Computed values

- hydroxylated (1̄11) face of monoclinic-phase HfO₂ bearing 2.3 terminal and 2.3 bridging OH groups per square nanometer, O atom (bonded to S, and to Hf of the surface; one of 2 alike) of intact adsorbed SO2, coverage 0.76 per nm²: r2SCAN ΔSCF on r2SCAN+rVV10 geometries (remark: its lab check passed, but had no case like this) E_B(O 1s) (adsorbate-free surface E_vac = 0, calibrated to one experimental line) 536.77 eV, ΔBE(O 1s) vs. the substrate peak 1.56 eV, O 1s core-level shift excluding final-state screening, relative to the same line of the substrate 0.76 eV, final-state term of ΔE_B(O 1s) relative to the substrate peak 0.80 eV
- α-cristobalite SiO₂(101) surface with 2.4 OSi(CH3)3 and 2.4 OH groups per nm², O atom (in a molecule with no bond to the surface; bonded to C and Si; one of 3 alike) of intact adsorbed Si(nPr)(OMe)3, coverage 0.61 per nm²: r2SCAN ΔSCF on r2SCAN+rVV10 geometries (remark: its lab check passed, but had no case like this; one of several forms of this termination) E_B(O 1s) (adsorbate-free surface E_vac = 0, calibrated to one experimental line) 537.38 eV, ΔBE(O 1s) vs. the substrate peak 0.11 eV, O 1s core-level shift excluding final-state screening, relative to the same line of the substrate 0.08 eV, final-state term of ΔE_B(O 1s) relative to the substrate peak 0.03 eV
- amorphous Al₂O₃ bearing 7.2 OH groups per square nanometer, surface O atom (bonded to 2 Al; accepting an H bond from N; 1.0 Å below the adsorbate-free surface's top heavy atom) beside reacted Ta(NtBu)(NEt2)3 (turned into C16H41N4Ta (with H2 from the slab, on O)), coverage 0.45 per nm²: r2SCAN ΔSCF on r2SCAN+rVV10 geometries (remark: its lab check passed, but had no case like this; one small patch, and a learned potential made the glass; the surface is metastable, as it has a lower form; other products may be lower) E_B(O 1s) (adsorbate-free surface E_vac = 0, calibrated to one experimental line) 534.45 eV, ΔBE(O 1s) vs. the substrate peak -1.58 eV, O 1s core-level shift excluding final-state screening, relative to the same line of the substrate -1.46 eV, final-state term of ΔE_B(O 1s) relative to the substrate peak -0.12 eV
- hydroxylated wurtzite ZnO(0001), with 5.6 bridging OH per nm², surface O atom (bonded to Zn, and to Cl of the adsorbate; accepting an H bond from O; 0.7 Å above the adsorbate-free surface's top heavy atom) beside reacted Cl2 (split into Cl (on Zn) and Cl (on O and Zn)), coverage 0.92 per nm²: HSE06 ΔSCF on r2SCAN+rVV10 geometries (remark: its lab check passed, but had no case like this; the slab has an unscreened polarization field; the slab's own field lowers the top's lines by roughly 0.2 eV against the substrate's; other products may be lower; less sure, as electrons probably drifted into a level that the hole pulls down) E_B(O 1s) (adsorbate-free surface E_vac = 0, calibrated to one experimental line) 534.68 eV, ΔBE(O 1s) vs. the substrate peak 1.57 eV